Simulation summary

| formula | space group | system | theory | remark | result |
|---|---|---|---|---|---|
| orthorhombic disilicon dinitride oxide | - | Co interstitial migration, q = 0, unpaired electrons: 1 | HSE06 | this method missed its lab check | migration energy along the [0 0 1] direction 0.52 eV |
| chalcopyrite magnesium silicon arsenide | I-42d | Mg vacancy diffusion, ion charge: 2, path: the easiest | r²SCAN on a learned potential's paths | - | activation energy for migration 0.54 eV |
| lanthanum calcium borate (CaLa2B10O19) | C2 | Ca vacancy diffusion, ion charge: 2, path: the easiest | HSE06 on a learned potential's paths | - | activation energy for migration 3.23 eV |
| zinc selenide (ZnSe) | - | Ni interstitial migration, q = 0 | r2SCAN | this method missed its lab check | migration energy barrier for 3D percolation 0.49 eV |
| aluminum arsenide (AlAs) | - | diffusion of the Te_As-Vac_As complex, q = +2 | r2SCAN | The guest and the vacancy have formal charges of one sign, so they may repel, and be kept together only by the definition | migration energy (E_m) for three-dimensional transport 2.79 eV; highest transition state energy for dopant hopping 2.42 eV |
| wurtzite beryllium oxide | - | Cu interstitial migration, q = +1 | CCSD(T) embedded in RPA+ | this method missed its lab check | energy barrier for diffusion within the (0 0 1) plane 0.45 eV |
| Al2O3 | C2/m | Ca migration by the interstitial mechanism, θ-phase, charge +2 | r2SCAN | - | migration energy along [0 1 0] 0.92 eV; upper bound on the migration barrier in the (0 0 1) plane 2.81 eV; upper-bound estimate of the three-dimensional migration energy barrier 3.22 eV |
| α-quartz silica | - | F interstitial migration, q = -1 | CCSD(T) embedded in RPA+ | this method missed its lab check | migration energy along the [0 0 1] direction 0.28 eV |
| silicon (Si) | - | diffusion of the O_Si-Vac_Si complex, q = 0, unpaired electrons: 2 | HSE06 | If the spin changes on the way, to 0 unpaired electrons, the barrier in r2SCAN could be as low as 1.97 eV; If the spin changes on the way, to 0 unpaired electrons, the barrier in HSE06 could be as low as 2.16 eV; In r2SCAN, in the smaller cell, this record's own spin lies at only 1.89 eV at the highest saddle of the path with 0 unpaired electrons | migration energy (E_m) for three-dimensional transport 2.44 eV; highest transition state energy for dopant hopping 1.90 eV |
| orthorhombic yttrium fluoride | Pnma | Zr interstitial migration, q = +2, unpaired electrons: 2 | HSE06 | If the spin changes on the way, to 0 unpaired electrons, the barrier in r2SCAN could be as low as 1.15 eV, or lower if opposite spins part; If the spin changes on the way, to 0 unpaired electrons, the barrier in HSE06 could be as low as 1.09 eV, or lower if opposite spins part | migration energy along [0 1 0] 1.30 eV |
| bulk 2H-tungsten disulfide | P63/mmc | Zn interstitial migration, q = 0 | r2SCAN | - | migration energy barrier E_m parallel to the (0 0 1) plane 1.07 eV |
| α-quartz germanium dioxide | P3121 | diffusion of the N_O-Vac_O complex, q = +1 | r2SCAN | r2SCAN's barrier changed by -0.34 eV from the smaller supercell to the larger, so it may not be converged in the cell's size; In r2SCAN a form with the empty site further from the guest, or the host further rearranged, lies up to 1.4 eV below the lowest compact form; The r2SCAN search in 243 sites also met a path whose top is at only about 2.0 eV | migration energy (E_m) for three-dimensional transport 2.86 eV |
| 3C-silicon carbide | - | Mo interstitial migration, q = 0 | HSE06 | this method missed its lab check | migration energy barrier for 3D percolation 2.74 eV |
| WSe2 | P63/mmc | Si migration by the interstitial mechanism, bulk 2H, charge 0 | HSE06 | - | migration energy barrier E_m parallel to the (0 0 1) plane 1.62 eV |
| AlN | - | Al migration by the vacancy mechanism, wurtzite, charge -3 | r2SCAN | not checked against measurements | barrier height for a single migration step of 3.11 Å (second-shortest distance) 2.17 eV |
| CdGa4As4Se | R3m | Cd vacancy diffusion, ion charge: 2, path: the easiest | r²SCAN on a learned potential's paths | - | activation energy for migration 0.80 eV |
| gallium phosphide (GaP) | - | Sn interstitial migration, q = +2 | r2SCAN | - | migration energy (E_m) for three-dimensional transport 1.29 eV |
| GaAs | F-43m | B migration by the vacancy mechanism, zinc-blende, on Ga's site, paired with a vacancy of Ga, charge -3 | HSE06 | - | migration energy (E_m) for three-dimensional transport 3.04 eV; highest transition state energy for dopant hopping 3.13 eV |
| MoS2 | - | Al migration by the interstitial mechanism, bulk 2H, charge +1 | r2SCAN | this method missed its lab check | energy barrier for diffusion within the (0 0 1) plane 1.39 eV |
| magnesium palladium oxide (Mg6PdO8) | Fm-3m | Mg vacancy diffusion, ion charge: 2, path: the easiest | HSE06 on a learned potential's paths | - | activation energy for migration 0.87 eV |
| zircon-type hafnium silicate | - | Cl interstitial migration, q = -1 | RPA+ on r²SCAN's orbitals | In r2SCAN a form with the displaced host atom further from the guest, or the host further rearranged, lies up to 0.6 eV below the lowest compact form; this method missed its lab check | migration energy along the [0 0 1] direction 0.07 eV |
| zinc blende boron nitride | - | H interstitial migration, q = -1 | RPA+ on HSE06's orbitals | this method missed its lab check | migration energy barrier for 3D percolation 1.42 eV |
| polar orthorhombic hafnium oxide | Pca21 | diffusion of the N_O-Vac_O complex, q = -1 | HSE06 | The program warned of excitonic_instability at the lowest form or on the highest hop, so an electronic state may not be the lowest; At the highest saddle the closed shell isn't the lowest electronic state; If the spin changes on the way, to 2 unpaired electrons, the barrier in HSE06 could be as low as 3.03 eV | migration energy along [0 0 1] 3.17 eV; highest transition state energy for dopant hopping 3.02 eV |
| diamond-cubic carbon | - | O interstitial migration, q = 0 | RPA+ on r²SCAN's orbitals | r2SCAN's own value at that k-point differs by 0.53 eV from that with the cell's usual sampling, so the defect's levels disperse or its state differs | migration energy barrier for 3D percolation 3.20 eV |
| InP | - | Mg migration by the vacancy mechanism, zinc-blende, on In's site, paired with a vacancy of In, charge -4 | RPA+ on HSE06's orbitals | The guest and the vacancy have formal charges of one sign, so they may repel, and be kept together only by the definition; In r2SCAN a form with the empty site further from the guest, or the host further rearranged, lies up to 0.2 eV below the lowest compact form; this method missed its lab check | migration energy barrier for 3D percolation 1.65 eV |
| ordered ferroelectric Hf0.5Zr0.5O2 | - | Ag interstitial migration, q = +1 | r2SCAN | this method missed its lab check | migration energy along the [1 0 0] direction 1.24 eV |
| anatase titanium dioxide | - | O vacancy diffusion, q = +2 | CCSD(T) embedded in RPA+ | It builds on HSE06, in which r2SCAN's saddle lies below its minimum, so those structures may not suit this method either; not checked against measurements | migration barrier for the shortest hop (2.46 Å) 0.08 eV |
| zinc oxide (ZnO) | - | Pt interstitial migration, q = +1, unpaired electrons: 1 | RPA+ on HSE06's orbitals | this method missed its lab check | energy barrier for diffusion within the (0 0 1) plane 0.58 eV |
| zinc blende boron arsenide | F-43m | Br interstitial migration, q = +1 | HSE06 | - | migration energy (E_m) for three-dimensional transport 1.23 eV |
| LaAlO3 | - | N migration by the vacancy mechanism, rhombohedral, on O's site, paired with a vacancy of O, charge +1 | RPA+ on r²SCAN's orbitals | this method missed its lab check | migration energy barrier for 3D percolation 1.42 eV |
| cadmium telluride (CdTe) | - | Zn interstitial migration, q = +2 | r2SCAN | this method missed its lab check | migration energy barrier for 3D percolation 0.73 eV |
| garnet YAG | Ia-3d | Cl interstitial migration, q = -1 | r2SCAN | In r2SCAN a form with the displaced host atom further from the guest, or the host further rearranged, lies up to 0.7 eV below the lowest compact form | migration energy along [1 -1 1] 1.09 eV; upper-bound estimate of the three-dimensional migration energy barrier 1.21 eV |